DFT results

CaMg9Al3 (C2/m) | r2SCAN meta-GGA | volume-normalised absorption cross-section of a small spherical particle in water over 400–700 nm: 8.2 μm²/μm³ | volume-normalised absorption cross-section of a small spherical particle in water over 700–1350 nm: 2.1 μm²/μm³
CaNi2Si (Pmmn) | r2SCAN meta-GGA | volume-normalised absorption cross-section of a small spherical particle in water over 400–700 nm: 23 μm²/μm³ | volume-normalised absorption cross-section of a small spherical particle in water over 700–1350 nm: 4.5 μm²/μm³
YCuSb2 (P4/nmm) | r2SCAN meta-GGA | volume-normalised absorption cross-section of a small spherical particle in water over 400–700 nm: 13 μm²/μm³ | volume-normalised absorption cross-section of a small spherical particle in water over 700–1350 nm: 6.0 μm²/μm³
MgRh6As4 (P-6m2) | r2SCAN meta-GGA | volume-normalised absorption cross-section of a small spherical particle in water over 400–700 nm: 13 μm²/μm³ | volume-normalised absorption cross-section of a small spherical particle in water over 700–1350 nm: 5.5 μm²/μm³
Ca3Mg7Pt4 (C2/m) | r2SCAN meta-GGA | volume-normalised absorption cross-section of a small spherical particle in water over 400–700 nm: 27 μm²/μm³ | volume-normalised absorption cross-section of a small spherical particle in water over 700–1350 nm: 4.1 μm²/μm³
inverse perovskite Ba3PbO (Pm-3m) | r2SCAN+rVV10 | volume-normalised absorption cross-section of a small spherical particle in water over 400–700 nm: 17 μm²/μm³ | volume-normalised absorption cross-section of a small spherical particle in water over 700–1350 nm: 5.4 μm²/μm³
Y2BiTeO8 (Cmmm) | r2SCAN meta-GGA | volume-normalised absorption cross-section of a small spherical particle in water over 400–700 nm: 6.2 μm²/μm³ | volume-normalised absorption cross-section of a small spherical particle in water over 700–1350 nm: 12 μm²/μm³
CrZn2Al (P4/mmm) | r2SCAN meta-GGA | volume-normalised absorption cross-section of a small spherical particle in water over 400–700 nm: 12 μm²/μm³ | volume-normalised absorption cross-section of a small spherical particle in water over 700–1350 nm: 5.3 μm²/μm³
CaIr2B2 (Fddd) | r2SCAN meta-GGA | volume-normalised absorption cross-section of a small spherical particle in water over 400–700 nm: 12 μm²/μm³ | volume-normalised absorption cross-section of a small spherical particle in water over 700–1350 nm: 6.5 μm²/μm³
Hf3AlO (Cmcm) | r2SCAN meta-GGA | volume-normalised absorption cross-section of a small spherical particle in water over 400–700 nm: 16 μm²/μm³ | volume-normalised absorption cross-section of a small spherical particle in water over 700–1350 nm: 6.8 μm²/μm³
Sc2Hf6Zr (C2/m) | r2SCAN meta-GGA | volume-normalised absorption cross-section of a small spherical particle in water over 400–700 nm: 16 μm²/μm³ | volume-normalised absorption cross-section of a small spherical particle in water over 700–1350 nm: 5.1 μm²/μm³
Y2ScPdGa3Ge2 (Amm2) | r2SCAN meta-GGA | volume-normalised absorption cross-section of a small spherical particle in water over 400–700 nm: 11 μm²/μm³ | volume-normalised absorption cross-section of a small spherical particle in water over 700–1350 nm: 4.5 μm²/μm³
Cu12Zn3Ge (P4/mmm) | r2SCAN meta-GGA | volume-normalised absorption cross-section of a small spherical particle in water over 400–700 nm: 27 μm²/μm³ | volume-normalised absorption cross-section of a small spherical particle in water over 700–1350 nm: 1.4 μm²/μm³
Ba2Pd4GaSb3 (P-4m2) | r2SCAN meta-GGA | volume-normalised absorption cross-section of a small spherical particle in water over 400–700 nm: 29 μm²/μm³ | volume-normalised absorption cross-section of a small spherical particle in water over 700–1350 nm: 7.3 μm²/μm³
CrV2O6 (P42/mnm) | r2SCAN+U | volume-normalised absorption cross-section of a small spherical particle in water over 400–700 nm: 9.9 μm²/μm³ | volume-normalised absorption cross-section of a small spherical particle in water over 700–1350 nm: 9.2 μm²/μm³
ZrRhPtGa (I-4m2) | r2SCAN meta-GGA | volume-normalised absorption cross-section of a small spherical particle in water over 400–700 nm: 9.7 μm²/μm³ | volume-normalised absorption cross-section of a small spherical particle in water over 700–1350 nm: 3.6 μm²/μm³